Calculations on CuS2 (space group No. 12) with r²SCAN+rVV10 yield a ΔE_f of -0.2 eV atom⁻¹.

Calculations on VZrAs (space group No. 139) with r2SCAN meta-GGA yield a ΔE_f of -1.0 eV atom⁻¹.

With r2SCAN meta-GGA, we obtain for MnBa4O5 (space group No. 59) a ΔE_f of -2.6 eV atom⁻¹.

With r²SCAN+rVV10, we obtain for V2O5H3 (space group No. 12) a ΔE_f of -2.0 eV atom⁻¹.

With r²SCAN+rVV10, we obtain for CuZn2AlTe4 (space group I-42m) a ΔE_f of -0.5 eV atom⁻¹.

Calculations on BaTbCuS3 (space group Cmcm) with r²SCAN+rVV10 yield a ΔE_f of -2.0 eV atom⁻¹.

With GGA-PBE, we obtain for Heusler BiPd2Gd a ΔE_f of -0.7 eV atom⁻¹.

With r2SCAN meta-GGA, we obtain for OsGe2 (space group No. 123) a ΔE_f of 0.1 eV atom⁻¹.

With r²SCAN+U, we obtain for Mn2Cu2K3F12 (space group No. 3) a ΔE_f of -2.7 eV atom⁻¹.

With r2SCAN meta-GGA, we obtain for Sn2InSc (space group No. 123) a ΔE_f of -0.3 eV atom⁻¹.

With r2SCAN meta-GGA, we obtain for BiPtOsO6 (space group P312) a ΔE_f of -1.0 eV atom⁻¹.

Calculations on Mn4ZnO5 (space group No. 160) with r²SCAN+U yield a ΔE_f of -1.9 eV atom⁻¹.

Calculations on V2Cr3TlS8 (space group No. 8) with r2SCAN meta-GGA yield a ΔE_f of -1.1 eV atom⁻¹.

Calculations on CoHf2H5 (space group No. 108) with r2SCAN meta-GGA yield a ΔE_f of -0.4 eV atom⁻¹.

With r²SCAN+U, we obtain for CrFeSr2O6 (space group No. 107) a ΔE_f of -2.4 eV atom⁻¹.

With r²SCAN+rVV10, we obtain for BiO2 (space group C2/c) a ΔE_f of -1.2 eV atom⁻¹.

Calculations on WNiCa2O6 (space group No. 146) with r²SCAN+U yield a ΔE_f of -2.6 eV atom⁻¹.

With GGA-PBE, we obtain for ferroelectric alpha-K2ZnBr4 (space group P21) a ΔE_f of -1.4 eV atom⁻¹.

Calculations on NiAs-type TiTe (no spin) with r2SCAN meta-GGA yield a ΔE_f of -0.7 eV atom⁻¹.

Calculations on TmNi2Sn (space group Pnma) with r2SCAN meta-GGA yield a ΔE_f of -0.5 eV atom⁻¹.

Calculations on VCrO2 (space group No. 13) with r²SCAN+U yield a ΔE_f of -1.9 eV atom⁻¹.

With HSE06+D3, we obtain for CuHgSeI (space group P212121) a ΔE_f of -0.3 eV atom⁻¹.

Calculations on EuSr3O4 (space group No. 221) with r2SCAN meta-GGA yield a ΔE_f of -3.0 eV atom⁻¹.

Calculations on Mn2Lu2Si2C (space group No. 12) with r2SCAN meta-GGA yield a ΔE_f of -0.6 eV atom⁻¹.

With r2SCAN meta-GGA, we obtain for CoMn2P2 (space group No. 115) a ΔE_f of -0.6 eV atom⁻¹.

Calculations on MgLiCl3 (space group No. 148) with r²SCAN0 yield a ΔE_f of -2.2 eV atom⁻¹.

Calculations on SiAs (space group R3m) with r2SCAN meta-GGA yield a ΔE_f of -0.1 eV atom⁻¹.

Calculations on TlRbO2 (space group No. 122) with r2SCAN meta-GGA yield a ΔE_f of -1.1 eV atom⁻¹.

With r2SCAN meta-GGA, we obtain for Fe2ThSi2 (space group No. 69) (no spin) a ΔE_f of -0.2 eV atom⁻¹.

In the lab, AlCl3 (C2/m) shows a formation enthalpy of -1.825 eV/atom (298.15 K). With r²SCAN+rVV10, we obtain for AlCl3 (space group No. 14) a ΔE_f of -1.8 eV atom⁻¹.

Calculations on SnMnBaP2 (space group No. 63) with r2SCAN meta-GGA yield a ΔE_f of -0.8 eV atom⁻¹.

In experiments on C (diamond, Fd-3m), the formation enthalpy is 1.9 kJ/mol (from graphite). Calculations on lonsdaleite (C) with r²SCANh yield a ΔE_f of 0.1 eV atom⁻¹.